Calculated properties

[rev-vdW-DF2] Ti2SnMoS8 [Pmm2]: average DOS within approximately ±0.4 eV of the Fermi level = 0.557 states/eV per atom
[r²SCAN] CuRuAl12 [R-3]: average DOS within approximately ±0.4 eV of the Fermi level = 0.328 states/eV per atom